When cubic AgBr(110) grown on cubic ZnSe(110), lattice match 2 is calculated with r2SCAN+rVV10 with HSE06 band edges, the valence band lineup (AgBr measured from ZnSe) is -0.314 eV and the conduction band lineup (AgBr measured from ZnSe) is -0.711 eV. When cubic Xe(100) grown on orthorhombic BaCeO3(010) is calculated with r2SCAN+rVV10 with HSE06 band edges, the valence band lineup (Xe measured from BaCeO3) is -2.75 eV and the conduction band lineup (Xe measured from BaCeO3) is 0.323 eV. When cubic Cu2O(110) grown on hexagonal BN(0001) is calculated with r2SCAN+rVV10 with HSE06 band edges, the valence band lineup (Cu2O measured from BN) is 2.67 eV and the conduction band lineup (Cu2O measured from BN) is -0.899 eV. We ran r2SCAN+rVV10 with HSE06 band edges on cubic PbF2(110) grown on cubic InAs(110) and found that its valence band lineup (PbF2 measured from InAs) is -3.07 eV and its conduction band lineup (PbF2 measured from InAs) is 2.06 eV. We ran r2SCAN+rVV10 with HSE06 band edges on trigonal HfS2(0001) grown on hexagonal GaS(0001) and found that its valence band lineup (HfS2 measured from GaS) is -0.664 eV and its conduction band lineup (HfS2 measured from GaS) is -1.10 eV. When Fm-3m KCl(100) on Fm-3m SrSe(100) is calculated with r2SCAN+rVV10 with HSE06 band edges, the valence band lineup (KCl measured from SrSe) is -3.27 eV and the conduction band lineup (KCl measured from SrSe) is 0.380 eV. When R-3 CaSnF6(01-12) on Pbca HfO2(011) is calculated with r2SCAN+rVV10 with HSE06 band edges, the valence band lineup (CaSnF6 measured from HfO2) is -2.59 eV and the conduction band lineup (CaSnF6 measured from HfO2) is -0.626 eV. When F-43m GaAs(110) on I-42d CuGaSe2(110) is calculated with r2SCAN+rVV10 with HSE06 band edges, the valence band lineup (GaAs measured from CuGaSe2) is 0.347 eV and the conduction band lineup (GaAs measured from CuGaSe2) is 0.289 eV. When Fm-3m SrSe(100) on Pmn21 Cu3AsS4(110) is calculated with r2SCAN+rVV10 with HSE06 band edges, the valence band lineup (SrSe measured from Cu3AsS4) is -0.370 eV and the conduction band lineup (SrSe measured from Cu3AsS4) is 1.60 eV. We ran r2SCAN+rVV10 with HSE06 band edges on cubic LiF(100) grown on cubic CdSe(100) and found that its valence band lineup (LiF measured from CdSe) is -4.41 eV and its conduction band lineup (LiF measured from CdSe) is 6.05 eV. We ran r2SCAN+rVV10 with HSE06 band edges on Fm-3m Na2O(110) on Fm-3m Li2S(110), fit 3 and found that its valence band lineup (Na2O measured from Li2S) is -1.26 eV and its conduction band lineup (Na2O measured from Li2S) is -1.99 eV. We ran r2SCAN+rVV10 with HSE06 band edges on orthorhombic NdRhO3(001) grown on orthorhombic BaTiO3(010) (remark: 4f levels left out) and found that its valence band lineup (NdRhO3 measured from BaTiO3) is 1.58 eV and its conduction band lineup (NdRhO3 measured from BaTiO3) is 0.324 eV. We ran r2SCAN+rVV10 with HSE06 band edges on P63mc AlN(10-10) on R-3m AgScO2(01-12) and found that its valence band lineup (AlN measured from AgScO2) is -0.423 eV and its conduction band lineup (AlN measured from AgScO2) is 1.70 eV. We ran r2SCAN+rVV10 with HSE06 band edges on cubic KF(100) grown on rhombohedral RbNdO2(10-14) (remark: 4f levels left out) and found that its valence band lineup (KF measured from RbNdO2) is -3.34 eV and its conduction band lineup (KF measured from RbNdO2) is 0.269 eV. When orthorhombic BaCO3(100) grown on monoclinic CaAl4O7(100) is calculated with r2SCAN+rVV10 with HSE06 band edges, the valence band lineup (BaCO3 measured from CaAl4O7) is -0.556 eV and the conduction band lineup (BaCO3 measured from CaAl4O7) is -0.171 eV. When cubic LiI(100) grown on tetragonal InGaAs2(100) [zincblende (110)], lattice match 3 is calculated with r2SCAN+rVV10 with HSE06 band edges, the valence band lineup (LiI measured from InGaAs2) is -1.57 eV and the conduction band lineup (LiI measured from InGaAs2) is 2.84 eV. When cubic BaS(100) grown on cubic CdTe(110), lattice match 2 is calculated with r2SCAN+rVV10 with HSE06 band edges, the valence band lineup (BaS measured from CdTe) is -0.816 eV and the conduction band lineup (BaS measured from CdTe) is 0.958 eV. We ran r2SCAN+rVV10 with HSE06 band edges on cubic LiF(100) grown on cubic LiH(100) and found that its valence band lineup (LiF measured from LiH) is -4.89 eV and its conduction band lineup (LiF measured from LiH) is 3.00 eV. When R-3c AlF3(0001) on R-3 NaBiO3(0001) is calculated with r2SCAN+rVV10 with HSE06 band edges, the valence band lineup (AlF3 measured from NaBiO3) is -7.63 eV and the conduction band lineup (AlF3 measured from NaBiO3) is 0.485 eV. When F-43m ZnSe(110) on Ia-3 Pr2O3(110) is calculated with r2SCAN+rVV10 with HSE06 band edges (remark: 4f levels left out), the valence band lineup (ZnSe measured from Pr2O3) is 1.81 eV and the conduction band lineup (ZnSe measured from Pr2O3) is -0.892 eV. We ran r2SCAN+rVV10 with HSE06 band edges on tetragonal MgSb2O6(101) grown on monoclinic Te2O5(001) and found that its valence band lineup (MgSb2O6 measured from Te2O5) is 0.144 eV and its conduction band lineup (MgSb2O6 measured from Te2O5) is 0.0815 eV. When cubic CdSe(110) grown on monoclinic HfS3(001) is calculated with r2SCAN+rVV10 with HSE06 band edges, the valence band lineup (CdSe measured from HfS3) is 0.547 eV and the conduction band lineup (CdSe measured from HfS3) is -0.00101 eV. We ran r2SCAN+rVV10 with HSE06 band edges on P-4m2 AlInP2(100) [zincblende (110)] on F-43m ZnSe(110) and found that its valence band lineup (AlInP2 measured from ZnSe) is 0.386 eV and its conduction band lineup (AlInP2 measured from ZnSe) is 0.231 eV. When cubic Li3NbO4(100) grown on monoclinic Li3TaO4(001) is calculated with r2SCAN+rVV10 with HSE06 band edges, the valence band lineup (Li3NbO4 measured from Li3TaO4) is -0.115 eV and the conduction band lineup (Li3NbO4 measured from Li3TaO4) is -0.789 eV. We ran r2SCAN+rVV10 with HSE06 band edges on trigonal MgCl2(0001) grown on orthorhombic Zn2SnO4(011) [spinel (111)], lattice match 2 and found that its valence band lineup (MgCl2 measured from Zn2SnO4) is -1.03 eV and its conduction band lineup (MgCl2 measured from Zn2SnO4) is 3.15 eV. We ran r2SCAN+rVV10 with HSE06 band edges on trigonal MgBr2(0001) grown on cubic GaAs(110), lattice match 3 and found that its valence band lineup (MgBr2 measured from GaAs) is -2.75 eV and its conduction band lineup (MgBr2 measured from GaAs) is 1.41 eV. We ran r2SCAN+rVV10 with HSE06 band edges on cubic BaO(100) grown on orthorhombic CsO(011) and found that its valence band lineup (BaO measured from CsO) is -0.981 eV and its conduction band lineup (BaO measured from CsO) is -0.982 eV. We ran r2SCAN+rVV10 with HSE06 band edges on Fd-3m Si(110) on Cmc21 Bi2SiO5(100), fit 4 and found that its valence band lineup (Si measured from Bi2SiO5) is 2.21 eV and its conduction band lineup (Si measured from Bi2SiO5) is -0.410 eV. When Fm-3m BaF2(110) on P42/nmc ZrO2(100), fit 2 is calculated with r2SCAN+rVV10 with HSE06 band edges, the valence band lineup (BaF2 measured from ZrO2) is -2.21 eV and the conduction band lineup (BaF2 measured from ZrO2) is 0.934 eV. We ran r2SCAN+rVV10 with HSE06 band edges on R-3m Ba3V2O8(01-12) on Pnma MoO3(100) and found that its valence band lineup (Ba3V2O8 measured from MoO3) is 1.94 eV and its conduction band lineup (Ba3V2O8 measured from MoO3) is 4.08 eV. We ran r2SCAN+rVV10 with HSE06 band edges on P2/c YTaO4(001) on F-43m AlP(110) and found that its valence band lineup (YTaO4 measured from AlP) is -3.65 eV and its conduction band lineup (YTaO4 measured from AlP) is -0.283 eV. We ran r2SCAN+rVV10 with HSE06 band edges on cubic KMgF3(100) grown on orthorhombic Sr3Sn2O7(100) and found that its valence band lineup (KMgF3 measured from Sr3Sn2O7) is -3.69 eV and its conduction band lineup (KMgF3 measured from Sr3Sn2O7) is 1.98 eV.